When gaseous CF2Cl2 (name: dichlorodifluoromethane) is calculated with binary-encounter-Bethe (BEB) theory on G0W0 levels//ωB97X-D3(BJ) (remark: not checked against measurements), the 15 eV total electron ionisation (EI) cross-section is 0.654 Å², the 20 eV total electron ionisation (EI) cross-section is 2.48 Å², the 30 eV total electron ionisation (EI) cross-section is 5.68 Å², the 50 eV total electron ionisation (EI) cross-section is 8.79 Å², the 70 eV total electron ionisation (EI) cross-section is 9.76 Å² and the 100 eV total electron ionisation (EI) cross-section is 9.87 Å².
We ran binary-encounter-Bethe (BEB) theory on G0W0 levels//ωB97X-D3(BJ) on gaseous AsOF3 (name: trifluorooxoarsenic) (remark: not checked against measurements) and found that its 15 eV total electron ionisation (EI) cross-section is 0.169 Å², its 20 eV total electron ionisation (EI) cross-section is 1.06 Å², its 30 eV total electron ionisation (EI) cross-section is 3.35 Å², its 50 eV total electron ionisation (EI) cross-section is 5.91 Å², its 70 eV total electron ionisation (EI) cross-section is 6.98 Å² and its 100 eV total electron ionisation (EI) cross-section is 7.45 Å².